DFT results

r2SCAN+U run on K2AgFeF6 [R-3] finished: atomic volume = 15.4 Å³/atom
r2SCAN run on CaYMgIn [F-43m] finished: atomic volume = 27.6 Å³/atom
r2SCAN run on Dy3Pd2Ga9 [Immm] finished: atomic volume = 17.8 Å³/atom
r2SCAN run on ZrPd4Sn [Cmmm, #65] finished: atomic volume = 16.8 Å³/atom